Calculated properties

Ag2In2GaSn3 in C222; r2SCAN (remark: doubtful: the cell and its end members may not have kept one structure); ΔH_mix relative to Ag2In3Sn3 (C222) and Ag2Ga3Sn3 (C222) 4.037 meV per atom